crystal	space group	case	theory	E_f [eV]
Fe2AlB2	Cmmm	neutral Fe vacancy, Fe-rich	DFT-r2SCAN	1.6
B4C3Ni4Y3	I4/mmm, tetragonal	V_B^{0} center, lattice site 4e, (x, y, z) = (0, 0, 0.14), at the B-rich chemical potential	DFT-r2SCAN	2.0